compound, symmetry, system, method, remark, valence band maximum below the vacuum level [eV]
Al2TeSe, R3m, "sheet, 1 layer", r2SCAN+D3(BJ), doubtful, 5.59